DFT results

With r²SCAN, we obtain for amorphous Hf0.5Y0.5O0.768N0.654 (remark: a learned potential made the glass) a static dielectric constant of 23.1.
With r²SCAN with HSE06's shift, we obtain for amorphous Sb33Se67 (remark: a learned potential made the glass; this method failed a lab check: Tauc gap, between like materials) a computed band gap energy by the Tauc method of 1.28 eV.